{"formula": "Si dangling bond with one Ge, one O and one Si neighbour near the interface of HfO2/SiO2 on (001)-oriented Si0.5Ge0.5 strained to Si", "case": "0.4 Å into the Si0.5Ge0.5 from interface 4, the lower (001) face of Si0.5Ge0.5 against SiO2, total charge +1, reaction: Si-H + H in a bond of the channel → bare Si + H2", "xc": "r²SCAN", "remark": "one path at one site in one model; the same calculation in HSE06 missed its lab check", "E(initial) − E(neutral DB) − E(H2, gas) − E(hole at Si0.5Ge0.5 VBM) [eV]": -0.04, "E(TS) − E(neutral DB) − E(H2, gas) − E(hole at Si0.5Ge0.5 VBM) [eV]": 1.14, "final-state energy relative to the isolated neutral dangling bond, gas-phase H2 and a hole at the Si0.5Ge0.5 VBM [eV]": 0.22}
{"formula": "germanium dangling bond with two Si back-bonds and one Ge back-bond near the SiO2/Si0.5Ge0.5(001) interface, Si0.5Ge0.5 relaxed", "case": "0.9 Å into the Si0.5Ge0.5 from interface 1, total charge +1, reaction: Ge-H + H in a bond of the channel → bare Ge + H2", "xc": "HISS", "remark": "one path at one site in one model; the same calculation in HSE06 missed its lab check", "E(initial) − E(neutral DB) − E(H2, gas) − E(hole at Si0.5Ge0.5 VBM) [eV]": -0.60, "E(TS) − E(neutral DB) − E(H2, gas) − E(hole at Si0.5Ge0.5 VBM) [eV]": 0.75, "final-state energy relative to the isolated neutral dangling bond, gas-phase H2 and a hole at the Si0.5Ge0.5 VBM [eV]": 0.18}